According to r2SCAN meta-GGA, hexagonal FeLa<sub>15</sub>Ge<sub>9</sub> (space group P6<sub>3</sub>mc) has an electronic density of states at the Fermi level N(E<sub>F</sub>) of 0.66 per eV per atom. According to r²SCAN+U+rVV10 shifted to the HSE06 gap, trigonal Cr<sub>3</sub>SBr<sub>4</sub>Cl<sub>3</sub> (space group P3m1) has a threshold energy for direct absorption of 1 per micrometer of 2.84 eV, a computed absorption onset energy minus bandgap of 0.11 eV, a threshold energy for direct absorption of 10 per micrometer of 2.94 eV, an α at 589 nm (direct transitions only) of 0.00 per μm and an ideal solar cell efficiency for a 0.5 μm thick absorber with direct absorption only of 6.2 %. At the r2SCAN meta-GGA level, trigonal Al<sub>2</sub>Ga<sub>2</sub>AgY (space group P-3m1) shows a volume-normalised absorption cross-section of a small spherical particle in water over 400–700 nm of 11 μm²/μm³ and a volume-normalised absorption cross-section of a small spherical particle in water over 700–1350 nm of 3.9 μm²/μm³. According to r2SCAN meta-GGA, orthorhombic TaLa<sub>3</sub>O<sub>7</sub> (space group Cmmm) has a V<sub>zz</sub>(Ta) of 10.6 ×10²¹ V/m², an EFG asymmetry parameter η at the Ta site of 0.46, a Ta quadrupolar coupling constant C<sub>Q</sub> (absolute value) of 809 MHz and a highest NQR transition frequency for Ta of 170 MHz. At the r²SCAN+rVV10 shifted to the HSE06 gap level, monoclinic YSmRb<sub>2</sub>Te<sub>4</sub> (space group P2/m) shows a refractive index along c* at a wavelength of 589 nm of 2.59, a real part of the refractive index for E ∥ a at 589 nm of 2.87 and a refractive index along the b axis at 589 nm of 2.88. According to r²SCAN shifted to the HSE06 gap, monoclinic SrSiN<sub>2</sub> (space group P2<sub>1</sub>/c) has a static refractive index n(0) of 2.07, an electronic dielectric constant of 4.28, an index of refraction n for 589 nm light of 2.12, a long-wavelength refractive-index anisotropy of 0.015, a birefringence Δn at 589 nm of 0.016 and an Abbe number V<sub>d</sub> of 31. According to r2SCAN meta-GGA, tetragonal NbTaS (space group P4/nmm) has an unscreened Drude plasma energy of 3.33 eV, a minimum unscreened plasma energy over polarizations of 2.19 eV, a lowest plasmon energy of 22.14 eV, a negative of the ratio of the real to the imaginary part of the permittivity at 633 nm of 0.18, a solar energy absorption of an opaque layer of 41 % and a visible light transmittance of a 10 nm film of 28 %. According to r²SCAN+rVV10, hexagonal ordered EuI<sub>0.5</sub>Br<sub>1.5</sub> (space group P6<sub>3</sub>mc) has an effective mass of electrons of 0.72 m₀.